Computed values

At the r2SCAN+rVV10 with HSE06 band edges level, Pt (111) on top of Sn2S3 (001) (remark: this method failed a lab check: a barrier's change between two metals on one substrate) shows an electron barrier of 0.45 eV and a hole barrier of 0.77 eV.
At the r2SCAN+rVV10 level, AlF3 (10−10) with an Al (001) overlayer (remark: this method failed a lab check: a work of adhesion's change between two substrates) shows a work of separation of 0.14 J/m², a work of adhesion (at most twice the metal's surface energy) of 0.14 J/m² and a contact angle of 152 degrees.
At the r2SCAN with HSE06 band edges level, the AlGaAs2 (110)/TiSi interface (remark: this method failed a lab check: a barrier's change between two contacts on one III–V crystal; this method failed a lab check: a barrier's change between two nitrides or other such compounds on Si or Ge) shows an electron barrier of 0.86 eV and a hole barrier of 0.88 eV.
At the r2SCAN with HSE06 band edges level, the Ga2AsP (001)/PdSi interface (remark: this method failed a lab check: a barrier's change between two contacts on one III–V crystal; this method failed a lab check: a barrier's change between two nitrides or other such compounds on Si or Ge) shows an electron barrier of 1.18 eV and a hole barrier of 0.63 eV.
At the r2SCAN meta-GGA level, the AlAs (110)/Sb interface shows an interface energy of 0.66 J/m².
According to r2SCAN+rVV10, YF3 (101) covered by GdTaO4 (010) has a work of separation of 0.94 J/m², a shortest distance across of 2.23 Å and an interface dipole of -0.40 eV.
According to r2SCAN with HSE06 band edges, the ZnO (000-1)/Li interface (remark: this method failed its lab check) has an electron barrier of -0.32 eV and a hole barrier of 2.82 eV.
According to r2SCAN with HSE06 band edges, the c-BN (001)/Mo5Si3 interface (remark: this method failed its lab check) has an electron barrier of 3.06 eV and a hole barrier of 2.72 eV.
According to r2SCAN meta-GGA, MnSi on amorphous HfSiO4 (remark: a learned potential made the glass) has a work function of the parted electrode of 4.763 eV and a unrelaxed work of separation of 0.697 J/m².
At the r2SCAN+rVV10 level, I4/mmm TaNi2(001) on Cm B4C(010) shows a shortest distance across of 1.84 Å and an interface dipole of 0.68 eV.
According to HSE06+SOC, the CdSSe (Se content 12.5%)/ZnSeTe (Te content 56.25%) heterojunction, pseudomorphic on InP(001) has an electron barrier from the first layer into the second of 0.956 eV, a hole barrier from the first layer into the second of -1.032 eV, a calculated first layer's gap of 1.969 eV and a calculated second layer's gap of 1.893 eV.
At the r2SCAN meta-GGA level, TiRh3 on AlGaN2(000-1) shows an interface energy of 1.55 J/m².
At the r2SCAN+rVV10 level, PtAs2 (110) covered by Rb2O (110) shows a work of separation of 1.19 J/m², a shortest distance across of 1.74 Å and an interface dipole of -2.94 eV.
At the r2SCAN+rVV10 level, Pm-3m NbO(100) on F-43m Li2AgSb(100) (remark: this method failed a lab check: work of separation) shows a work of separation of 1.94 J/m².
According to r2SCAN+rVV10, ScTaO4 (110) covered by LiI (110) has a work of separation of 0.59 J/m², a shortest distance across of 1.87 Å and an interface dipole of 0.45 eV.
At the r2SCAN+rVV10 level, La2Hf2O7 (110) covered by GaP (110) shows a work of separation of 0.90 J/m², a shortest distance across of 1.91 Å and an interface dipole of 1.67 eV.